DFT results

ruthenocene (RuCp2) on the adsorbate-free Au(111) surface, non-dissociative adsorption, θ = 0.86 nm⁻² by r2SCAN+rVV10 (remark: this method missed its lab check; the real surface's reconstruction is left out) => adsorption energy (negative if bound) -0.82 eV
the gas-phase oxidative addition MoI4 + CH3OH → MoH(CH3O)I4 by r2SCAN-D4//ωB97X-D3(BJ) (remark: the same calculation in ωB97M-V missed its lab check on transition metals' reaction enthalpies) => reaction enthalpy at 298 K 56.6 kJ/mol
reaction Mo((CH3)3CN)2Cl2* + Si* → Mo((CH3)3CN)2Cl* + SiCl* on Mo(110) precovered with 11.4 Si per nm², cell cross-section 1.75 nm^2 by harmonic transition-state theory on RPBE//rev-vdW-DF2 (remark: the surface itself rearranges; an adsorbed state may be short-lived; may be too fast, as any rise to the separated fragments isn't counted) => log10 of the forward rate constant in s⁻¹ (200 °C, per site at unit coverages) 7.4, log10 of the forward rate constant in s⁻¹ (300 °C, per site at unit coverages) 8.3, log10 of the forward rate constant in s⁻¹ (400 °C, per site at unit coverages) 9.0
second transition state in the aqueous cleavage of the Si-O bond of Si(OH)F2-OH by H2PO4⁻, 3 further explicit waters, etchant at 1 mol/L, associative path; at this point: H transfer by B3LYP-D4/C-PCM => Si-O distance (bond to the leaving group) 1.812 Å, magnitude of the imaginary frequency 555 cm-1